HfZn3 [Imma] | r2SCAN | volume 16.0 Å³/atom
SnSi6 [P2_1/m] | r2SCAN | volume 22.2 Å³/atom